{"compound": "amorphous SiOCN with 11 at.% H (Si40O40N18C10H14 model)", "system": "reaction Si-O + HF → Si-F + H-O of one molecule with one Si-O bond, at a single typical bond 1.66 Å long, where the attacked Si has 2 Si–O, 1 Si–N and 1 Si–C bonds and the leaving O has 2 O–Si bonds 120° apart", "method": "PBE0-D3(BJ) on r²SCAN+rVV10 geometries", "remark": "the glass is a bond-switching model", "theoretical gap of the cell at Γ (before the molecule comes) [eV]": 6.04, "theoretical gap of the cell at Γ (with the molecule beside it, before it reacts) [eV]": 6.04}